DFT results

compound	space group	case	method	remark	result
wurtzite-structured Al0.75Sc0.25N(0001) thin film with zirconium (0001) top and bottom electrodes shorted together	-	8 cation monolayers, zigzag-chain minority-cation order, hcp Zr epitaxially strained to the film, single-domain state	r2SCAN+rVV10	not checked against measurements; an interface reacted	out-of-plane electric field in the film (negative when opposite to the polarization) 5.4 MV/cm
the reaction CHCNH* → CNH* + CH* on Rh(111)	-	-	rev-vdW-DF2	this method missed its lab check	intrinsic activation energy of the surface step, from the adsorbed reactant 0.75 eV
EtSH adsorbed on GaN(0001), with OH on three in four of the top Ga atoms and H2O on the rest	-	molecular adsorbate, areal density 0.95 nm⁻²	r2SCAN+rVV10	the slab has an unscreened polarization field; the surface is metastable, as it has a lower form	E_def(surface) 0.11 eV; E_def(adsorbate) 0.00 eV; interaction energy of adsorbate and substrate frozen in their adsorbed geometries -0.64 eV; change in nonlocal dispersion energy on adsorption -0.24 eV
amorphous In-Ga-Zn oxide (In:Ga:Zn = 1:3:2)	-	O atom (bonded to 1 In, 2 Ga and 1 Zn; 3.59 Å from the defect) at an O vacancy (charge 0; the missing O was bonded to 1 In, 1 Ga and 1 Zn; nearest metals Zn at 1.7 Å, In at 2.0 Å, Ga at 2.6 Å, Zn at 3.2 Å and Ga at 3.6 Å)	HSE06 on r2SCAN geometries	such values missed their lab check; a learned potential made the glass	C_Q(¹⁷O) 2.60 MHz
monoclinic HfO2	P2_1/c, #14	vanadium at the Hf position, charge state +1, free-carrier scattering neglected, defect concentration 1×10²⁰ cm⁻³, lattice parameters a < b < c	r2SCAN + T-matrix and Boltzmann transport	this method missed its lab check on dopants that give free carriers; the defect's scattering is probably a little low; the host's anharmonic force constants fit less well than usual	lattice thermal conductivity along the a axis at 300 K 11.0 W/(m·K); lattice thermal conductivity along the b axis at 300 K 12.0 W/(m·K); κph (⊥ ab, T = 300 K) 9.43 W/(m·K)
the reaction CH2CHNCH2* → CH2CNCH2* + H* on Si-terminated NiSi2(111)	-	-	RPBE//rev-vdW-DF2	not checked against measurements	reaction energy relative to isolated adsorbed species, without coadsorbate interactions 0.66 eV
CdSe	F-43m	antiphase boundary on (110), after sliding sideways from the ideal structure	r2SCAN	not checked against measurements	fault energy per unit area 1442 mJ/m²
Ca_i in amorphous InGaZnO4	-	Fermi level in the centre of the gap	r2SCAN+rVV10 on r2SCAN geometries	not checked against measurements; a learned potential made the glass	preferred charge state 2 e
clean Ge(001)-2×1, with its top layer of Sb	-	reaction 2 Sb (top layer) → Sb2(g) + a dimer vacancy (desorption of a group V dimer) at the two atoms of one dimer (bare Sb and bare Sb), 2.56 nm² cell	RPBE//r2SCAN+rVV10	not checked against measurements; for the first to leave a perfect terrace; no saddle was found	energy barrier 3.15 eV
Σ31 (651)[-111] symmetric tilt grain boundary in fcc Cu	-	-	r2SCAN	-	r_max of interstitial sites (site centre to nearest nucleus) 2.00 Å
SiH2F2* on the Si-terminated hexagonal MoSi2(10-11) surface	-	-	rev-vdW-DF2	-	ΔZPE of adsorption 0.02 eV; net atoms-in-molecules (AIM) charge of the adsorbate -0.04 e; ΔΦ (after minus before adsorption) at one adsorbate per 1.07 nm² 0.24 eV; highest harmonic vibrational frequency of the adsorbate 2227 1/cm
gas-phase dissociative electron attachment e⁻ + BH2(NHtBu) → BH2⁻ + NHtBu	-	-	ωB97M-V//ωB97X-D3(BJ)	not checked against measurements; a ground state's spin is unsure	minimum energy thermochemically required for the reaction at 0 K 5.63 eV
TS3 for Sc–O bond cleavage in Sc(OH)2(H2O)-OSc(OH)2(H2O) (Sc2O3 cluster model) by aqueous HF2⁻	-	3 further explicit waters, etchant at 1 mol/L, a path on which the metal first binds the new group; at this point: 2 H transfers	ωB97M-V/SMD//B3LYP-D4	-	Sc–O(leaving group) Wiberg bond index 0.26; net atomic charge of the scandium centre from intrinsic atomic orbitals 1.44 e; IAO atomic charge on the departing O atom -0.76 e
polar Pca2₁ phase of HfO2 with 9.38 cat.% Sr and compensating vacancies on 4.69% of O sites	-	zero stress, single Hf29Sr3O61 SQS, single domain, axis 1 ∥ long axis, axis 3 ∥ P (fluorite reference)	r2SCAN+rVV10	the polar phase is strongly distorted	C33 (clamped-ion) 435 GPa
SiHCl* → SiCl* + H* step on the Si-terminated IrSi(011) slab (axes b < a < c)	-	-	optB88-vdW//rev-vdW-DF2	not checked against measurements	reaction energy relative to isolated adsorbed species, without coadsorbate interactions 0.17 eV
Sn-doped rutile TiO2 (1 Sn replacing Ti in 8 formula units)	-	coherent (101) epitaxy on IrO2, no misfit relaxation, film symmetry P-1	LDA	not checked against measurements; for one orientation of the dopants	E(strained) − E(stress-free) 18.2 meV per formula unit; avg. in-plane stress (tensile +, compressive −) -5.5 GPa; in-plane misfit strain from the basal lattice constant (tensile positive) -3.01 %; c-parameter misfit strain imposed on the film plane (+ tensile, − compressive) 6.32 %